Calculated properties

| Crystal | System | Theory | Remark | Calculated doping-induced band gap change between the host-like band edges [eV] |
|---|---|---|---|---|
| P-site-doped InP (F-43m) with 7.3×10²⁰ Te atoms per cm³ (3.7% of that sublattice) | periodic dopant array, charge state q = 0, cell fixed to the undoped r2SCAN+rVV10 lattice, no SOC | r2SCAN | the same calculation in HSE06 missed its lab check | 0.017 |
| Ge (Fd-3m) doped with 1.85 at.% substitutional C (8.1×10²⁰ cm⁻³) | periodic dopants in charge state q = 0, undoped lattice parameters from r2SCAN, w/o SOC, CB edge taken as E_c(L) | HSE06 on r²SCAN geometries | this method missed its lab check; other states lie between the host-like edges; the band edge that is followed isn't the host's outermost in this method; the doped cell is a semimetal | -0.200 |
| P6_3mc GaN with a substitutional Ge_Ga concentration of 9.2×10²⁰ cm⁻³ (2.08% of Ga sites) | periodic dopants in charge state q = 0, undoped lattice parameters from r2SCAN, w/o SOC | LAK on r²SCAN geometries | the same calculation in HSE06 missed its lab check | -0.048 |
| Ge (Fd-3m) with Si on 3.12% of the Ge sites (1.4×10²¹ cm⁻³) | periodic array of neutral dopants, at the undoped r2SCAN lattice, no spin-orbit coupling, conduction band edge taken at L | LAK on r²SCAN geometries | the same calculation in HSE06 missed its lab check | 0.028 |
| In-site-doped InAs (F-43m) with 5.6×10²⁰ Be atoms per cm³ (3.12% of that sublattice) | periodic dopant array, charge state q = 0, cell fixed to the undoped r2SCAN+rVV10 lattice, no SOC | LAK on r²SCAN geometries | the same calculation in HSE06 missed its lab check | 0.016 |
| In2O3:Al (Ia-3, [Al] = 9.5×10²⁰ cm⁻³, 3.12% of In sites) | periodic neutral impurity centers of point group -3, first coordination shell of 6 O, pristine r2SCAN lattice vectors, non-SOC calculation | LAK on r²SCAN geometries | the same calculation in HSE06 missed its lab check; another form is close in energy, and other methods may prefer it | -0.011 |
| heavily B-doped 4H-SiC (P6_3mc) with 6.25% substitution on the Si sublattice (3.0×10²¹ cm⁻³) | neutral dopant in a periodic supercell, hexagonal site with 4 C neighbors, undoped r2SCAN lattice parameters, 3m site symmetry, without SOC | HSE06 on r²SCAN geometries | this method missed its lab check; another form is close in energy, and other methods may prefer it | -0.206 |
| heavily doped β-Ga2O3 (C2/m) in which Al occupies 1.67% of the Ga positions (N_Al = 6.3×10²⁰ cm⁻³) | uncharged dopants in a regular array, each next to 6 oxygen atoms, r2SCAN lattice as before doping, mirror-only site symmetry, SOC ignored | LAK on r²SCAN geometries | the same calculation in HSE06 missed its lab check; another form is close in energy, and other methods may prefer it | 0.008 |
| heavily lanthanum-doped β-Ga2O3 (C2/m) with dopants occupying 4.17% of the gallium sites (1.6×10²¹ atoms/cm³) | uncharged dopants in a regular array, each next to 6 oxygen atoms, r2SCAN lattice as before doping, mirror-only site symmetry, SOC ignored | r2SCAN | the same calculation in HSE06 missed its lab check; other states lie between the host-like edges | 0.180 |
| Ia-3 phase of In2O3 in which molybdenum substitutes for 6.25% of the indium atoms (1.9×10²¹ dopants per cm³) | periodic neutral impurity centers of point group -3, first coordination shell of 6 O, pristine r2SCAN lattice vectors, non-SOC calculation | LAK on r²SCAN geometries | the same calculation in HSE06 missed its lab check; another form is close in energy, and other methods may prefer it; dopant states pin the Fermi level, so the carrier count is an estimate | 0.179 |
| cubic SiC (3C, F-43m) doped with 7.6×10²⁰ cm⁻³ In (1.56% of the C sites) | periodic dopants in charge state q = 0, undoped lattice parameters from r2SCAN, w/o SOC | TASK on r²SCAN geometries | not checked against measurements | 0.115 |
| Si3Ge (P-4m2) with In on 2.08% of the Ge sites (2.5×10²⁰ cm⁻³) | ordered alloy, periodic array of neutral dopants, at the undoped r2SCAN lattice, no spin-orbit coupling | TASK on r²SCAN geometries | the same calculation in HSE06 missed its lab check | -0.084 |
| SiGe:P (F-43m, [P] = 1.5×10²¹ cm⁻³, 6.25% of the Ge sublattice) | ordered alloy, periodically repeated neutral dopants, lattice constants fixed at the undoped r2SCAN values, no SOC | HSE06 on r²SCAN geometries | this method missed its lab check | -0.025 |
| Si-site-doped SiGe (F-43m) with 2.2×10²⁰ In atoms per cm³ (0.926% of that sublattice) | ordered alloy, periodically repeated neutral dopants, lattice constants fixed at the undoped r2SCAN values, no SOC | TASK on r²SCAN geometries | the same calculation in HSE06 missed its lab check | -0.052 |
| 4H-SiC (P63mc) with As on 2.08% of the Si sites (1.0×10²¹ cm⁻³) | periodic array of neutral dopants, site beside 4 C (quasi-cubic), at the undoped r2SCAN lattice, site symmetry 3m, no spin-orbit coupling | TASK on r²SCAN geometries | the same calculation in HSE06 missed its lab check; another form is close in energy, and other methods may prefer it | -0.041 |
| 4H-SiC (P63mc) with P on 2.08% of the C sites (1.0×10²¹ cm⁻³) | periodic array of neutral dopants, site beside 4 Si (hexagonal), at the undoped r2SCAN lattice, site symmetry 3m, no spin-orbit coupling | LAK on r²SCAN geometries | the same calculation in HSE06 missed its lab check; another form is close in energy, and other methods may prefer it | -0.115 |
| heavily hydrogen-doped SnO2 (P42/mnm) with 1.56% oxygen-site substitution (8.6×10²⁰ cm⁻³) | periodic dopants in charge state q = 0, undoped lattice parameters from r2SCAN, w/o SOC | TASK on r²SCAN geometries | the same calculation in HSE06 missed its lab check | 0.158 |
| 3C-SiC (F-43m) containing 3.0×10²¹ cm⁻³ of substitutional Te_Si (6.25% of the Si sublattice) | periodic dopants in charge state q = 0, undoped lattice parameters from r2SCAN, w/o SOC | HSE06 on r²SCAN geometries | this method missed its lab check | -0.282 |
| InP:Ge (F-43m, [Ge] = 1.2×10²¹ cm⁻³, 6.25% of the P sublattice) | periodic dopant array, charge state q = 0, cell fixed to the undoped r2SCAN+rVV10 lattice, no SOC | HSE06 on r²SCAN geometries | this method missed its lab check | -0.170 |
| Si3Ge in the P-4m2 structure with 4.17% Sb occupancy of the Si sublattice (1.5×10²¹ cm⁻³) | ordered alloy, periodic array of neutral dopants, site beside 2 Si and 2 Ge, at the undoped r2SCAN lattice, site symmetry mm2, no spin-orbit coupling | HSE06 on r²SCAN geometries | this method missed its lab check; another form is close in energy, and other methods may prefer it | -0.069 |
| 3C-SiC (F-43m) with As on 3.7% of the Si sites (1.8×10²¹ cm⁻³) | periodic array of neutral dopants, at the undoped r2SCAN lattice, no spin-orbit coupling | TASK on r²SCAN geometries | the same calculation in HSE06 missed its lab check | -0.047 |
| Ge (Fd-3m) doped with 1.56 at.% substitutional As (6.8×10²⁰ cm⁻³) | periodic dopants in charge state q = 0, undoped lattice parameters from r2SCAN, w/o SOC, CB edge taken as E_c(L) | LAK on r²SCAN geometries | the same calculation in HSE06 missed its lab check | -0.027 |
| cubic SiC (3C, F-43m) doped with 4.5×10²⁰ cm⁻³ Sb (0.926% of the C sites) | periodic dopants in charge state q = 0, undoped lattice parameters from r2SCAN, w/o SOC | r2SCAN | the same calculation in HSE06 missed its lab check | -0.194 |
| hexagonal 2H-WS2 (P63/mmc) with S sites 1.56% occupied by As (5.7×10²⁰ dopants/cm³) | bulk layered host at its undoped r2SCAN+rVV10 lattice constants, regularly spaced neutral dopants, without spin-orbit effects | TASK on r²SCAN+rVV10 geometries | the same calculation in HSE06 missed its lab check | -0.054 |
| cubic SiC (3C, F-43m) doped with 7.6×10²⁰ cm⁻³ Te (1.56% of the Si sites) | periodic dopants in charge state q = 0, undoped lattice parameters from r2SCAN, w/o SOC | TASK on r²SCAN geometries | the same calculation in HSE06 missed its lab check | -0.117 |
| ZnO (hexagonal, P63mc) with 2.78% Br occupancy on the O site (1.2×10²¹ cm⁻³) | periodic dopants in charge state q = 0, undoped lattice parameters from r2SCAN, w/o SOC | LAK on r²SCAN geometries | the same calculation in HSE06 missed its lab check | 0.026 |
| 3C-SiC (F-43m) containing 1.8×10²¹ cm⁻³ of substitutional P_C (3.7% of the C sublattice) | periodic dopants in charge state q = 0, undoped lattice parameters from r2SCAN, w/o SOC | HSE06 on r²SCAN geometries | this method missed its lab check | -0.206 |
| cubic SiC (3C, F-43m) doped with 4.5×10²⁰ cm⁻³ N (0.926% of the Si sites) | periodically repeated neutral impurity with 3m point symmetry, at the pure host's r2SCAN lattice constants, SOC not included | r2SCAN | not checked against measurements; other states lie between the host-like edges | 0.037 |
| heavily doped β-Ga2O3 (C2/m) in which H occupies 1.67% of the O positions (N_H = 9.5×10²⁰ cm⁻³) | uncharged dopants in a regular array, each next to 3 gallium atoms (1 in tetrahedral positions), r2SCAN lattice as before doping, mirror-only site symmetry, SOC ignored | LAK on r²SCAN geometries | the same calculation in HSE06 missed its lab check; another form is close in energy, and other methods may prefer it | 0.124 |
| Si-site-doped SiGe (F-43m) with 2.2×10²⁰ Sb atoms per cm³ (0.926% of that sublattice) | ordered alloy, periodically repeated neutral dopants, lattice constants fixed at the undoped r2SCAN values, no SOC | TASK on r²SCAN geometries | the same calculation in HSE06 missed its lab check | -0.015 |
| ZnO (P63mc) with F on 2.08% of the O sites (8.8×10²⁰ cm⁻³) | periodic array of neutral dopants, at the undoped r2SCAN lattice, no spin-orbit coupling | LAK on r²SCAN geometries | the same calculation in HSE06 missed its lab check | -0.039 |
| Si3Ge (P-4m2) with Ga on 3.12% of the Ge sites (3.8×10²⁰ cm⁻³) | ordered alloy, periodic array of neutral dopants, at the undoped r2SCAN lattice, no spin-orbit coupling | TASK on r²SCAN geometries | the same calculation in HSE06 missed its lab check | -0.039 |